Computed values

ωB97M-V/SMD//B3LYP-D4 predicts that the H₃PO₄-aided aqueous reaction of water with the SiCN model cluster SiF₃-N(CH₃)₂ that breaks the Si–N bond (3 further explicit waters, etchant at 1 mol/L, associative path) (remark: this method missed its lab check; no saddle was found, so a constrained structure stands in for it) has a TS4 electronic energy relative to infinitely separated reactants (Si-N bond scission) of -60.6 kJ mol⁻¹.
ωB97M-V/SMD//B3LYP-D4 gives the aqueous cleavage of the Si-O bond of SiF3-OSiH3 (a cluster model of SiO2) by F⁻ (1 further explicit water, etchant at 1 mol/L, associative path) (remark: this method missed its lab check; with so few waters the separated reactants lie too high, so the etchant seems too reactive) a TS4 electronic energy relative to infinitely separated reactants (Si-O bond scission) of -90.6 kJ mol⁻¹ and an electronic energy change from the isolated reactants to the product complex of -119.4 kJ mol⁻¹.
ωB97M-V/SMD//B3LYP-D4 predicts that the aqueous cleavage of the Si-N bond of SiF3-N(SiH3)2 (a cluster model of silicon nitride) by HF (2 further explicit waters, etchant at 1 mol/L, associative path) (remark: this method missed its lab check; no saddle was found, so a constrained structure stands in for it) has a TS4 electronic energy relative to infinitely separated reactants (Si-N bond scission) of -65.7 kJ mol⁻¹.
ωB97M-V/SMD//B3LYP-D4 predicts that the Si-O hydrolysis step in acidic wet etching of SiO₂ (modeled by the Si(OH)₂F-OSi(OH)₃ cluster) with aqueous H₃O⁺ (4 further explicit waters, etchant at 1 mol/L, associative path) (remark: this method missed its lab check; probably too high, as the hydronium must stay beside the bond) has a TS4 electronic energy relative to infinitely separated reactants (Si-O bond scission) of -16.7 kJ mol⁻¹ and an electronic energy change from the isolated reactants to the product complex of -42.1 kJ mol⁻¹.